Q: What does rev-vdW-DF2 give for ZnCdO<sub>2</sub> (P4/mmm)?
A: The volume is 12.3 Å3/atom.

Task: estimate the rSCAN result for GdPt5 (P6/mmm).
Answer: magnetic moment per atom 1.17 Bohr magnetons per atom

Task: estimate the HSE06@PBE result for a 2D sheet of Ge<sub>3</sub>S<sub>4</sub>Se<sub>2</sub> (with the lattice vectors of Sn<sub>3</sub>S<sub>4</sub>Se<sub>2</sub>) (remark: doubtful).
Answer: ionization potential 6.78 eV

Task: estimate the DFT (PBEsol) result for A15 Ta3Au (Pm-3n) (+0.75% biaxial strain in the (001) plane).
Answer: density of states within about 0.2 eV of the Fermi energy 1.403 states/eV per atom, E<sub>strained</sub> − E<sub>unstrained</sub> 2.816 meV/atom and average in-plane normal stress (+ tensile, − compressive) 3.465 GPa

Task: estimate the DFT (PBEsol) result for GeOSe (P2<sub>1</sub>3) (remark: without LO-TO splitting).
Answer: highest optical phonon frequency at Γ 414 cm^-1

Q: What does r2SCAN meta-GGA give for Fe (Fm-3m) (under biaxial strain of +4.5% in the (110) plane, other dimensions fixed)?
A: The magnetic moment per atom is 2.64 Bohr magnetons per atom.
When unstrained Fe (phase not stated) is measured, the saturation moment per atom is 2.2 μB (300 K, bulk value).

Q: What does DFT (PBE) give for CeOTe (P3m1) (-0.8% biaxial strain in the (11-20) plane)?
A: The strain perpendicular to the (11-20) plane is 0.621 %.

Q: What does DFT-LDA give for Al<sub>3</sub>P<sub>2</sub>As (I-4m2) (with the lattice vectors of Ga<sub>3</sub>P<sub>2</sub>As)?
A: The mean nearest-neighbour distance is 2.358 Å and the average of the 4 shortest interatomic distances from the Al site is 2.367 Å.